{"compound": "In at the Σ13 (31-40)[0001] symmetric tilt grain boundary in hcp Ru", "system": "substituting on the most open Ru site, one solute atom per 0.83 nm²", "method": "DFT (r2SCAN)", "remark": "this method missed its lab check", "solute binding energy relative to a substitutional site in bulk Ru, negative if bound [eV]": -1.40}